Computed values

When a neutral In vacancy (site 2 of 4) in In4AlN5 [Cm] (30-atom cell) is calculated with r²SCAN+D3(BJ)-ATM, the calculated gap between filled and empty levels is 0.132 eV.

When Fe<sub>4</sub>Si<sub>3</sub>Ge<sub>5</sub> [C2, no. 5] is calculated with PBEsol, the bulk modulus is 138 GPa.